DFT results

Within DFT (PBEsol), a neutral Ru-on-W antisite in WRu5Si4 (P4/mmm) (40-atom cell) is found to have a D(E) averaged from about 0.4 eV below to about 0.4 eV above E$_F$ of 0.285 states/eV per atom.